DFT results

CsCr₂OsO₆ [P6₃/mcm, #193] by r2SCAN with spin-orbit coupling in second variation => μ_orb of the most magnetic atom (r2SCAN) -0.025 μB
FeNi₇ [Fm3̄m, #225] by r2SCAN with spin-orbit coupling in second variation => μ_orb of the most magnetic atom (r2SCAN) 0.046 μB
Cr₂Te₃ [P3̄1c, #163] by r2SCAN with spin-orbit coupling in second variation => μ_orb of the most magnetic atom (r2SCAN) -0.004 μB
MnCo2B4 [Immm] by r2SCAN with spin-orbit coupling in second variation => μ_orb of the most magnetic atom (r2SCAN) -0.003 μB